{"formula": "the reaction AlI4* → AlI3* + I* on Al/Sc-terminated Al3Sc(111)", "xc": "rev-vdW-DF2", "remark": "this method missed its lab check; further bonds break past the saddle", "activation energy from the adsorbed reactant [eV]": 0.17}
{"formula": "cyclo[C(CHC)CHCHCHCH]* → CHCHC(CHC)CHCH* on Co(0001)", "xc": "optB88-vdW//rev-vdW-DF2", "remark": "the same calculation in rev-vdW-DF2 missed its lab check", "activation energy from the adsorbed reactant [eV]": 0.94}
{"formula": "F⁻-induced Si–Si bond scission in the silicon model cluster Si(SiH3)2F–SiH3 in water", "case": "3 additional explicit H₂O, etchant at 1 mol L⁻¹, associative reaction path", "xc": "ωB97M-V/SMD//B3LYP-D4", "remark": "this method missed its lab check; no saddle was found, so a constrained structure stands in for it", "relative electronic energy of TS1 (Si–F bond forming, separated reactants = 0) [kJ mol⁻¹]": -32.3, "second-transition-state electronic energy ΔE measured from the isolated reactants (Si–Si bond scission) [kJ mol⁻¹]": -3.0}
{"formula": "gas-phase dissociative ionization e⁻ + ZnCl(OPh) → Zn(OPh) + Cl⁺ + 2 e⁻", "xc": "PBE0-D3(BJ)//ωB97X-D3(BJ)", "remark": "not checked against measurements", "0 K thermochemical threshold energy [eV]": 17.35}
{"formula": "clean copper (111) surface", "case": "ordered monolayer of the phosphonic acid C8H19O3P (R-PO(OH)2 → RPO3* + H2, R = octyl), coverage 5.21 molecules nm⁻², 2 per surface cell", "xc": "r²SCAN+rVV10 on rev-vdW-DF2 geometries", "remark": "not checked against measurements", "surface work function prior to functionalisation [eV]": 4.95}
{"formula": "polar Pca2₁ phase of Hf0.5Zr0.5O2 with 6.25 cat.% Ca and 12.5 cat.% Nb", "case": "fully relaxed, single Hf13Zr13Nb4Ca2O64 SQS", "xc": "HSE06", "remark": "not checked against measurements", "unit-cell parameter a [Å]": 5.266, "lattice parameter b [Å]": 5.039, "lattice constant c [Å]": 5.080}
{"formula": "gas-phase fragmentation of the HfCl3(O2CH)⁻ anion to HfCl2(O2CH)⁻ and atomic chlorine", "xc": "ωB97M-V//ωB97X-D3(BJ)", "remark": "not checked against measurements", "dissociation energy at 0 K [eV]": 5.02}
{"formula": "Al(N(CH3)2)2(Me-amd) adsorbed on Al/Ni-terminated NiAl(110)", "case": "Me-amd: N,N'-dimethylacetamidinate", "xc": "RPBE//rev-vdW-DF2", "remark": "the same calculation in rev-vdW-DF2 missed its lab check", "E_ads (negative if bound) [eV]": 0.03, "formation energy (reference phases: Al(s), CH4(g), NH3(g), H2(g)) [eV]": 8.75}
{"formula": "amorphous HfO2 with 6.7 OH/nm²", "case": "reaction O-H* + WF6 → O-WF5* + HF, lateral cell area: 1.19 nm²", "xc": "r²SCAN+rVV10", "remark": "this method missed its lab check on barriers; a higher saddle may lie on the way; a lower path may exist; includes a rearrangement of the surface; one patch of a glass that a learned potential made", "activation energy E_a referenced to the adsorbed state [eV]": 1.21}
{"formula": "aqueous oxidation of the Si-H bond of SiH-H on an edge of a ten-atom cage cut from silicon and capped with H, as on a (100) face (a cluster model of silicon) by peracetic acid", "case": "3 more waters included explicitly, 1 mol dm⁻³ etchant, oxidation proceeds stepwise", "xc": "LC-ωPBE-D3(BJ)/SMD//B3LYP-D4", "remark": "this method missed its lab check; in ωB97M-V/SMD it lies below a neighboring minimum, so is no barrier from that side", "free energy of activation from the separated reactants to the first transition state at 25 °C (Si–O bond formation with 2 hydrogen transfers) [kJ mol⁻¹]": 93.6}
{"formula": "Ti in place of one Si atom in the top plane of the Co/Si-terminated CoSi2(110) surface", "xc": "BEEF-vdW on rescaled rev-vdW-DF2 geometries", "remark": "the same calculation in rev-vdW-DF2 missed its lab check on pure metals", "substitution energy of Ti for Si relative to bulk Ti and bulk Si [eV]": 0.02, "ΔE_seg (this site minus the equivalent site at 3.8 Å depth) [eV]": 0.27}
{"formula": "wurtzite Ga0.75Sc0.25N with 4.17% La on the cation sublattice", "case": "fully relaxed, single Ga34Sc12La2N48 SQS", "xc": "HSE06", "remark": "this method missed its lab check", "calculated E_gap (counting any defect levels) [eV]": 3.36}
{"formula": "third transition state in the aqueous cleavage of the Si-Si bond of SiH(GeH3)2-SiH3 (a cluster model of SiGe) by OH⁻", "case": "3 further explicit waters, etchant at 1 mol/L, associative path; at this point: H transfer", "xc": "B3LYP-D4/C-PCM", "silicon–silicon separation along the bond to the leaving group [Å]": 4.045, "imaginary-mode frequency ν_i (magnitude) [1/cm]": 792}
{"formula": "InGaZnO4 in the amorphous state", "case": "O atom (of a hydroxyl; neighbours Ga at 2.02 Å (which has 6 O), In at 2.23 Å (5 O), In at 2.48 Å (5 O); H at 0.981 Å; 0.98 Å from the defect) at interstitial H (charge +1; as a hydroxyl; nearest metals In at 2.3 Å, Ga at 2.4 Å, In at 2.5 Å, Ga at 2.6 Å and Ga at 2.9 Å), broadening width 1 eV, energies corrected to reproduce the experimental peak in ZnO", "xc": "r²SCAN with a full core hole", "remark": "not checked against measurements; a learned potential made the glass", "σ_peak (O K-edge absorption, 1st of 3 peaks) [Mb]": 0.60, "X-ray absorption cross-section σ at the 2nd of 3 O K-edge peaks [Mb]": 1.81, "absolute height of the 3rd of 3 oxygen K-edge absorption peaks [Mb]": 1.18}
{"formula": "reaction of GeH4 with Si2H6 to form GeH3SiH3 and SiH4 in the gas phase", "xc": "transition-state theory with Eckart tunneling on CCSD(T)//ωB97X-D3(BJ)", "remark": "not checked against measurements; its basis overbinds saddles with such heavy atoms, so the barrier is probably too low", "log10 k_HPL at 100 °C (k in cm³/molecule/s)": -55.4, "log10 k_HPL at 200 °C (k in cm³/molecule/s)": -46.2, "log10 k_HPL at 300 °C (k in cm³/molecule/s)": -40.2, "log10 k_HPL at 400 °C (k in cm³/molecule/s)": -36.0}
{"formula": "reaction MoO2I2(g) + 3 BH3(g) → Mo(s) + BHI2(g) + 2 BH2OH(g) + H2(g)", "xc": "RPBE//rev-vdW-DF2", "remark": "this method missed its lab check, putting depositions too far uphill", "reaction energy (electronic) [eV]": -2.94, "free energy of reaction, ΔG_r, at 200 °C and a partial pressure of 1 bar for each gas [eV]": -2.67, "free energy of reaction, ΔG_r, at 300 °C and a partial pressure of 1 bar for each gas [eV]": -2.65, "free energy of reaction, ΔG_r, at 400 °C and a partial pressure of 1 bar for each gas [eV]": -2.63}